Simulation summary

Formula; Space group; System; Method; Result
Fe₃Ru₃Ag; No. 191; -; r2SCAN; formation energy from the elements 0.34 eV/atom
ZnScO; No. 129; -; r2SCAN; formation energy from the elements -2.11 eV/atom
AlRh₃O₆; No. 146; -; r2SCAN; formation energy from the elements -1.47 eV/atom
Ti₂VMn; No. 225; -; revTPSS; cell volume per atom 14.0 Å³/atom
Ge3MoN3; P-62m; -; r2SCAN; cell volume per atom 14.3 Å³/atom
Rh₂WO₆; No. 62; -; r2SCANh; calculated energy band gap 1.87 eV
InBS3; P21/c; -; r2SCAN+rVV10; formation energy from the elements -0.56 eV/atom
TiNb₄S₈; No. 194; (0001) slab; r2SCAN; work function Φ 3.82 eV
Ti₃Ga₇Si₈; No. 65; -; the learned potential PET-MAD, at its own relaxed structure and not DFT's; "V_0 (MLIP-relaxed structure) 17.69 Å³/atom; E_f (MLIP energies, MLIP-relaxed geometries) -0.143 eV/atom; formation energy with respect to competing phases, with relaxations and energies from the same ML interatomic potential 132 meV per atom"
Ga₂SiTe₅; No. 12; -; r2SCAN+rVV10; cell volume per atom 32.5 Å³/atom
Mn₃AlAs₃; No. 8; -; r2SCAN+rVV10; cell volume per atom 21.3 Å³/atom
Cu4MgO3; C2/c; -; r2SCAN; cell volume per atom 12.1 Å³/atom
Ra2Mn3CuAs3Te; P4/nmm; -; HSE06; "calculated minimum vertical gap between the valence and conduction bands 1.00 eV; calculated E_g (with SOC) 0.83 eV"
MnFe₂IrO₆; No. 1; -; HSE06; cell volume per atom 10.3 Å³/atom
Mn₂GaN; No. 194; -; PBEsol; formation energy from the elements -0.35 eV/atom
Fe2TiGa; Fm-3m; -; r2SCAN+rVV10; formation energy from the elements -0.20 eV/atom